First-principles data

monoclinic Mo2SSe3 (P21/m) / r2SCAN+D3(BJ) / formation energy from the elements: -0.8 eV per atom